r2SCAN meta-GGA run on Al2Nb4CN (P-3m1) finished: elastic constant C33 = 335.0 GPa, elastic constant C44 = 148.4 GPa, Poisson's ratio (Hill average) = 0.252, longitudinal speed of sound in a polycrystal = 7.326 km/s, transverse speed of sound in a polycrystal = 4.217 km/s, elastic Debye temperature = 575.2 K
r2SCAN meta-GGA run on TiNb2N3 (P-6m2) finished: elastic constant C33 = 795.1 GPa, elastic constant C44 = 156.5 GPa, Drude plasma energy (mean over directions) = 2.710 eV, Drude plasma energy (in the basal plane) = 3.163 eV, Drude plasma energy (along c) = 1.424 eV, resistivity times mean free path, ρλ (mean over directions) = 21.05 10⁻¹⁶ Ω m²